Calculated properties

Compound	System	Functional	Remark	net growth per cycle (GPC) of Ru at 300 °C [atoms/nm²]
thermal ALD of Ru on Ru(10-15) from Ru(dmbd)(CO)3, then NH3	doses: 10 Pa for 2 s then 100 Pa for 10 s, with 5 s purges, dmbd: 2,3-dimethylbutadiene	a mean-field microkinetic model on RPBE//rev-vdW-DF2 (worse than guessing on published processes)	this model missed its lab check; every site acts as a step edge in the model; the precursor already loosens a ligand as it lands; the model has no sink for the precursor's carbon, so any that stays limits growth; no growth of Ru, with solid C favoured; that may be false, as this functional puts deposition too far uphill	0.00